Calculated properties

polar o-HfO2 with 6.25% of the cations replaced by Ce, +1% biaxial strain relative to the polar phase's (001) plane, lowest-energy orientation for this phase, one Hf30Ce2O64 SQS cell by LDA (remark: not checked against measurements) -> shortest edge of the pseudocubic cell 4.975 Å, middle edge of the pseudocubic cell 5.056 Å, longest edge of the pseudocubic cell 5.252 Å
t-phase ZrO2 (space group P42/nmc) with 6.25 cation% Ge and 6.25 cation% Ce, stress-free, Zr28Ge2Ce2O64 SQS supercell, one configuration by HSE06 (remark: not checked against measurements) -> shortest edge of the pseudocubic cell 5.095 Å, middle edge of the pseudocubic cell 5.127 Å, longest edge of the pseudocubic cell 5.129 Å